In5P3As2(100) surface in #5, 9.4 Å thick film; hybrid DFT (HSE06); ionization energy: 4.89 eV